First-principles data

| Crystal | Space group | System | observed | Method | ΔHf [eV atom⁻¹] |
|---|---|---|---|---|---|
| ScTi2N3 | P-3m1 | - | - | r²SCAN | -2.0 |
| Sc-Cu-Ga compound Sc3CuGa2 | P-3m1 | - | - | r2SCAN+rVV10 | -0.6 |
| vanadium rhenium oxide VRe2O9 | Cmc21 | - | - | r2SCAN+rVV10 | -1.9 |
| calcium zinc oxide CaZn7O8 | P3m1 | - | - | r²SCAN | -1.8 |
| Ba6ScCr(BO3)6 | R-3 | - | - | HSE | -2.9 |
| copper carbide Cu32C | Pm-3m | treated as non-magnetic | - | r²SCAN | 0.1 |
| alpha-hexacelsian (barium aluminosilicate) | - | - | BaAl2Si2O8 (phase not stated): formation enthalpy = -4222.1 kJ/mol (298 K) | r²SCAN | -3.3 |
| ordered YTe0.2Se0.8 | R-3m | - | - | r2SCAN+rVV10 | -1.9 |
| Ac-Ir-Ga compound AcIr2Ga4 | Pnma | - | - | r²SCAN | -0.7 |
| lithium samarium tungstate | P-1 | - | - | r²SCAN | -2.7 |
| barium tin oxide Ba3SnO5 | Amm2 | - | - | r²SCAN | -2.6 |
| barium strontium zirconium oxide BaSr3Zr4O12 | P4/mmm | - | - | r²SCAN | -3.6 |